With PBEsol on HSE06 geometries, we obtain for the nitrogen self-interstitial neighboring an aluminum atom occupying a gallium lattice site in GaN (charge 0, spin 1/2, about C1 symmetry, nucleus: Ga with 4 N at 1.91 to 1.95 Å, 2.49 Å from the atom with the most spin) (remark: the isotropic part lacks core polarization) an isotropic hyperfine parameter a(⁶⁹Ga) of 197 MHz and an anisotropic part (A∥ − a$_{iso}$)/2 of the ⁶⁹Ga hyperfine interaction of 21.0 MHz.